First-principles data

According to HSE06 with spin–orbit coupling, the interface of In0.8125Ga0.1875As0.5625P0.4375 with InAlAs (In fraction 0.5) on InP(001) has a band offset CBM(In0.5Al0.5As) − CBM(In0.8125Ga0.1875As0.5625P0.4375) of 0.420 eV, a band offset VBM(In0.8125Ga0.1875As0.5625P0.4375) − VBM(In0.5Al0.5As) of 0.129 eV, a calculated band gap Eg of In0.8125Ga0.1875As0.5625P0.4375 of 0.880 eV and a calculated band gap Eg of In0.5Al0.5As of 1.43 eV.

According to HSE06 with spin–orbit coupling, Zn0.0625Cd0.9375Se/Zn0.25Mg0.75Se on InP(001) has a band offset CBM(Zn0.25Mg0.75Se) − CBM(Zn0.0625Cd0.9375Se) of 1.06 eV, a band offset VBM(Zn0.0625Cd0.9375Se) − VBM(Zn0.25Mg0.75Se) of 0.689 eV, a calculated band gap Eg of Zn0.0625Cd0.9375Se of 1.36 eV and a calculated band gap Eg of Zn0.25Mg0.75Se of 3.11 eV.

According to HSE06 with spin–orbit coupling, the interface of In0.5Ga0.5As0.9375Sb0.0625 with Al0.625Ga0.375As0.5Sb0.5 on InP(110) has a band offset CBM(Al0.625Ga0.375As0.5Sb0.5) − CBM(In0.5Ga0.5As0.9375Sb0.0625) of 0.971 eV, a band offset VBM(In0.5Ga0.5As0.9375Sb0.0625) − VBM(Al0.625Ga0.375As0.5Sb0.5) of -0.00771 eV, a calculated band gap Eg of In0.5Ga0.5As0.9375Sb0.0625 of 0.561 eV and a calculated band gap Eg of Al0.625Ga0.375As0.5Sb0.5 of 1.52 eV.

At the a dielectric-dependent hybrid with spin–orbit coupling level, the interface of β-Al0.5In0.5GaO3 with β-AlIn0.5Ga0.5O3 on β-Ga2O3(001) shows a band offset CBM(β-AlIn0.5Ga0.5O3) − CBM(β-Al0.5In0.5GaO3) of 0.172 eV, a calculated band gap Eg of β-Al0.5In0.5GaO3 of 4.81 eV and a calculated band gap Eg of β-AlIn0.5Ga0.5O3 of 5.14 eV.

According to HSE06 with spin–orbit coupling, the interface of AlAs with In0.5Al0.125Ga0.375As on In0.375Al0.625As(001) has a band offset CBM(In0.5Al0.125Ga0.375As) − CBM(AlAs) of -0.465 eV, a band offset VBM(AlAs) − VBM(In0.5Al0.125Ga0.375As) of -0.400 eV, a calculated band gap Eg of AlAs of 1.74 eV and a calculated band gap Eg of In0.5Al0.125Ga0.375As of 0.874 eV.

At the HSE06 with spin–orbit coupling level, the interface of InGaAs (In fraction 0.3125) with InGaP (In fraction 0.6875) on In0.25Ga0.75As(001) shows a band offset CBM(In0.6875Ga0.3125P) − CBM(In0.3125Ga0.6875As) of 0.322 eV, a band offset VBM(In0.3125Ga0.6875As) − VBM(In0.6875Ga0.3125P) of 0.471 eV, a calculated band gap Eg of In0.3125Ga0.6875As of 0.809 eV and a calculated band gap Eg of In0.6875Ga0.3125P of 1.60 eV.

At the a dielectric-dependent hybrid with spin–orbit coupling level, β-Al0.5In0.25Ga1.25O3/β-Al1.5In0.25Ga0.25O3 on β-AlGaO3(010) shows a band offset CBM(β-Al1.5In0.25Ga0.25O3) − CBM(β-Al0.5In0.25Ga1.25O3) of 0.805 eV, a calculated band gap Eg of β-Al0.5In0.25Ga1.25O3 of 5.25 eV and a calculated band gap Eg of β-Al1.5In0.25Ga0.25O3 of 6.40 eV.

According to HSE06 with spin–orbit coupling, the interface of In0.3125Ga0.6875As0.75Sb0.25 with AlAsSb (Sb fraction 0.6875) on InP(001) has a band offset CBM(AlAs0.3125Sb0.6875) − CBM(In0.3125Ga0.6875As0.75Sb0.25) of 0.740 eV, a band offset VBM(In0.3125Ga0.6875As0.75Sb0.25) − VBM(AlAs0.3125Sb0.6875) of 0.0884 eV, a calculated band gap Eg of In0.3125Ga0.6875As0.75Sb0.25 of 0.495 eV and a calculated band gap Eg of AlAs0.3125Sb0.6875 of 1.32 eV.

According to HSE06 with spin–orbit coupling, the interface of Al0.6875Ga0.3125P0.625Sb0.375 with AlP on GaAs(001) has a band offset CBM(AlP) − CBM(Al0.6875Ga0.3125P0.625Sb0.375) of -0.482 eV, a band offset VBM(Al0.6875Ga0.3125P0.625Sb0.375) − VBM(AlP) of 0.959 eV, a calculated band gap Eg of Al0.6875Ga0.3125P0.625Sb0.375 of 1.41 eV and a calculated band gap Eg of AlP of 1.89 eV.

At the HSE06 with spin–orbit coupling level, Hg0.625Zn0.375S0.8125Te0.1875/Zn0.0625Cd0.625Mg0.3125S on Zn0.0625Cd0.9375S(001) shows a band offset CBM(Zn0.0625Cd0.625Mg0.3125S) − CBM(Hg0.625Zn0.375S0.8125Te0.1875) of 0.870 eV, a band offset VBM(Hg0.625Zn0.375S0.8125Te0.1875) − VBM(Zn0.0625Cd0.625Mg0.3125S) of 0.968 eV, a calculated band gap Eg of Hg0.625Zn0.375S0.8125Te0.1875 of 0.883 eV and a calculated band gap Eg of Zn0.0625Cd0.625Mg0.3125S of 2.72 eV.

According to HSE06 with spin–orbit coupling, the interface of InAlAs (In fraction 0.125) with GaAsSb (Sb fraction 0.9375) on InP(001) has a band offset CBM(GaAs0.0625Sb0.9375) − CBM(In0.125Al0.875As) of 0.176 eV, a band offset VBM(In0.125Al0.875As) − VBM(GaAs0.0625Sb0.9375) of -1.17 eV, a calculated band gap Eg of In0.125Al0.875As of 1.68 eV and a calculated band gap Eg of GaAs0.0625Sb0.9375 of 0.688 eV.

At the HSE06 with spin–orbit coupling level, the interface of InGaAs (In fraction 0.875) with In0.125Al0.25Ga0.625As0.0625P0.0625Sb0.875 on InP(001) shows a band offset CBM(In0.125Al0.25Ga0.625As0.0625P0.0625Sb0.875) − CBM(In0.875Ga0.125As) of 1.05 eV, a band offset VBM(In0.875Ga0.125As) − VBM(In0.125Al0.25Ga0.625As0.0625P0.0625Sb0.875) of -0.542 eV, a calculated band gap Eg of In0.875Ga0.125As of 0.369 eV and a calculated band gap Eg of In0.125Al0.25Ga0.625As0.0625P0.0625Sb0.875 of 0.878 eV.

According to HSE06 with spin–orbit coupling, the interface of Al0.0625Ga0.9375As0.5Sb0.5 with InAlAs (In fraction 0.25) on InP(001) has a band offset CBM(In0.25Al0.75As) − CBM(Al0.0625Ga0.9375As0.5Sb0.5) of 0.229 eV, a band offset VBM(Al0.0625Ga0.9375As0.5Sb0.5) − VBM(In0.25Al0.75As) of 0.700 eV, a calculated band gap Eg of Al0.0625Ga0.9375As0.5Sb0.5 of 0.824 eV and a calculated band gap Eg of In0.25Al0.75As of 1.75 eV.

According to HSE06 with spin–orbit coupling, In0.125Ga0.875As0.625Sb0.375/In0.25Al0.75As0.3125Sb0.6875 on InP(001) has a band offset CBM(In0.25Al0.75As0.3125Sb0.6875) − CBM(In0.125Ga0.875As0.625Sb0.375) of 0.597 eV, a band offset VBM(In0.125Ga0.875As0.625Sb0.375) − VBM(In0.25Al0.75As0.3125Sb0.6875) of -0.0114 eV, a calculated band gap Eg of In0.125Ga0.875As0.625Sb0.375 of 0.596 eV and a calculated band gap Eg of In0.25Al0.75As0.3125Sb0.6875 of 1.18 eV.

According to HSE06 with spin–orbit coupling, the interface of SiSn (Sn fraction 0.0625) with Si on Si0.9375Sn0.0625(001) has a band offset CBM(Si) − CBM(Si0.9375Sn0.0625) of -0.139 eV, a band offset VBM(Si0.9375Sn0.0625) − VBM(Si) of 0.0982 eV, a calculated band gap Eg of Si0.9375Sn0.0625 of 0.959 eV and a calculated band gap Eg of Si of 0.918 eV.

At the HSE06 with spin–orbit coupling level, In0.25Ga0.75As0.3125Sb0.6875/AlSb on InAs(001) shows a band offset CBM(AlSb) − CBM(In0.25Ga0.75As0.3125Sb0.6875) of 0.771 eV, a band offset VBM(In0.25Ga0.75As0.3125Sb0.6875) − VBM(AlSb) of 0.312 eV, a calculated band gap Eg of In0.25Ga0.75As0.3125Sb0.6875 of 0.336 eV and a calculated band gap Eg of AlSb of 1.42 eV.

According to HSE06 with spin–orbit coupling, the interface of SiGe (Ge fraction 0.3125) with Si on Si(001) has a band offset CBM(Si) − CBM(Si0.6875Ge0.3125) of -0.0993 eV, a band offset VBM(Si0.6875Ge0.3125) − VBM(Si) of 0.326 eV, a calculated band gap Eg of Si0.6875Ge0.3125 of 0.896 eV and a calculated band gap Eg of Si of 1.12 eV.

According to HSE06 with spin–orbit coupling, the interface of InGaAs (In fraction 0.5) with AlAs on In0.49Ga0.51As(001) has a band offset CBM(AlAs) − CBM(In0.5Ga0.5As) of 0.571 eV, a band offset VBM(In0.5Ga0.5As) − VBM(AlAs) of 0.417 eV, a calculated band gap Eg of In0.5Ga0.5As of 0.683 eV and a calculated band gap Eg of AlAs of 1.67 eV.

At the a dielectric-dependent hybrid with spin–orbit coupling level, the interface of β-(In0.125Ga0.875)2O3 with β-Al0.25In0.5Ga1.25O3 on β-(In0.125Ga0.875)2O3(010) shows a band offset CBM(β-Al0.25In0.5Ga1.25O3) − CBM(β-(In0.125Ga0.875)2O3) of -0.0398 eV, a calculated band gap Eg of β-(In0.125Ga0.875)2O3 of 4.75 eV and a calculated band gap Eg of β-Al0.25In0.5Ga1.25O3 of 4.57 eV.

At the HSE06 with spin–orbit coupling level, the interface of InGaSb (In fraction 0.1875) with AlSb on GaSb(001) shows a band offset CBM(AlSb) − CBM(In0.1875Ga0.8125Sb) of 0.520 eV, a band offset VBM(In0.1875Ga0.8125Sb) − VBM(AlSb) of 0.511 eV, a calculated band gap Eg of In0.1875Ga0.8125Sb of 0.425 eV and a calculated band gap Eg of AlSb of 1.46 eV.

At the a dielectric-dependent hybrid with spin–orbit coupling level, AgNbO3/BaSnO3 on PrScO3(001) (remark: this method failed a lab check: barrier for electrons) shows a band offset CBM(BaSnO3) − CBM(AgNbO3) of 0.0630 eV.

At the HSE06 with spin–orbit coupling level, the interface of In0.5Ga0.5As0.5P0.5 with AlGaAs (Al fraction 0.375) on GaAs(001) shows a band offset CBM(Al0.375Ga0.625As) − CBM(In0.5Ga0.5As0.5P0.5) of 0.392 eV, a band offset VBM(In0.5Ga0.5As0.5P0.5) − VBM(Al0.375Ga0.625As) of 0.101 eV, a calculated band gap Eg of In0.5Ga0.5As0.5P0.5 of 1.32 eV and a calculated band gap Eg of Al0.375Ga0.625As of 1.81 eV.

At the HSE06 with spin–orbit coupling level, the interface of InAlAs (In fraction 0.8125) with In0.25Al0.75As0.1875Sb0.8125 on In0.875Al0.125As(001) shows a band offset CBM(In0.25Al0.75As0.1875Sb0.8125) − CBM(In0.8125Al0.1875As) of 1.04 eV, a band offset VBM(In0.8125Al0.1875As) − VBM(In0.25Al0.75As0.1875Sb0.8125) of -0.424 eV, a calculated band gap Eg of In0.8125Al0.1875As of 0.676 eV and a calculated band gap Eg of In0.25Al0.75As0.1875Sb0.8125 of 1.30 eV.

According to HSE06 with spin–orbit coupling, the interface of GaAs with AlAs on In0.3125Ga0.6875As(001) has a band offset CBM(AlAs) − CBM(GaAs) of 0.247 eV, a band offset VBM(GaAs) − VBM(AlAs) of 0.597 eV, a calculated band gap Eg of GaAs of 0.954 eV and a calculated band gap Eg of AlAs of 1.80 eV. In the lab, the interface of GaAs with AlAs shows a conduction band offset of 0.29 eV (AlAs's edge is the higher, 300 K) and a valence band offset of 0.46 eV (in size, photoemission).

According to a dielectric-dependent hybrid with spin–orbit coupling, the interface of PbZr0.5Ti0.5O3 with SrSnO3 on BaSnO3(001) (remark: this method failed a lab check: barrier for electrons) has a band offset CBM(SrSnO3) − CBM(PbZr0.5Ti0.5O3) of -0.548 eV.

At the HSE06 with spin–orbit coupling level, the interface of InGaAs (In fraction 0.6875) with In0.125Al0.875As0.4375Sb0.5625 on In0.75Al0.25As(001) shows a band offset CBM(In0.125Al0.875As0.4375Sb0.5625) − CBM(In0.6875Ga0.3125As) of 1.15 eV, a band offset VBM(In0.6875Ga0.3125As) − VBM(In0.125Al0.875As0.4375Sb0.5625) of -0.0448 eV, a calculated band gap Eg of In0.6875Ga0.3125As of 0.405 eV and a calculated band gap Eg of In0.125Al0.875As0.4375Sb0.5625 of 1.51 eV.

According to a dielectric-dependent hybrid with spin–orbit coupling, the interface of NaNbO3 with NaSbO3 on NdGaO3(001) (remark: this method failed a lab check: barrier for electrons) has a band offset CBM(NaSbO3) − CBM(NaNbO3) of -0.606 eV.

At the HSE06 with spin–orbit coupling level, the interface of SiGe (Ge fraction 0.09375) with SiGe (Ge fraction 0.59375) on Si0.75Ge0.25(001) shows a band offset CBM(Si0.40625Ge0.59375) − CBM(Si0.90625Ge0.09375) of 0.296 eV, a band offset VBM(Si0.90625Ge0.09375) − VBM(Si0.40625Ge0.59375) of -0.449 eV, a calculated band gap Eg of Si0.90625Ge0.09375 of 0.986 eV and a calculated band gap Eg of Si0.40625Ge0.59375 of 0.834 eV.

At the HSE06 with spin–orbit coupling level, the interface of Al0.1875Ga0.8125P0.875Sb0.125 with AlP on GaAs(001) shows a band offset CBM(AlP) − CBM(Al0.1875Ga0.8125P0.875Sb0.125) of -0.412 eV, a band offset VBM(Al0.1875Ga0.8125P0.875Sb0.125) − VBM(AlP) of 0.723 eV, a calculated band gap Eg of Al0.1875Ga0.8125P0.875Sb0.125 of 1.58 eV and a calculated band gap Eg of AlP of 1.89 eV.

According to HSE06 with spin–orbit coupling, the interface of SiGe (Ge fraction 0.96875) with SiGe (Ge fraction 0.875) on Si0.375Ge0.625(001) has a band offset CBM(Si0.125Ge0.875) − CBM(Si0.03125Ge0.96875) of 0.00858 eV, a band offset VBM(Si0.03125Ge0.96875) − VBM(Si0.125Ge0.875) of 0.0969 eV, a calculated band gap Eg of Si0.03125Ge0.96875 of 0.729 eV and a calculated band gap Eg of Si0.125Ge0.875 of 0.834 eV.

At the HSE06 with spin–orbit coupling level, the interface of In0.25Ga0.75As0.4375P0.5625 with InAlP (In fraction 0.125) on GaAs(001) shows a band offset CBM(In0.125Al0.875P) − CBM(In0.25Ga0.75As0.4375P0.5625) of -0.251 eV, a band offset VBM(In0.25Ga0.75As0.4375P0.5625) − VBM(In0.125Al0.875P) of 0.602 eV, a calculated band gap Eg of In0.25Ga0.75As0.4375P0.5625 of 1.60 eV and a calculated band gap Eg of In0.125Al0.875P of 1.95 eV.

According to HSE06 with spin–orbit coupling, In0.8125Ga0.1875As/In0.75Ga0.25P on InP(001) has a band offset CBM(In0.75Ga0.25P) − CBM(In0.8125Ga0.1875As) of 0.474 eV, a band offset VBM(In0.8125Ga0.1875As) − VBM(In0.75Ga0.25P) of 0.442 eV, a calculated band gap Eg of In0.8125Ga0.1875As of 0.421 eV and a calculated band gap Eg of In0.75Ga0.25P of 1.34 eV.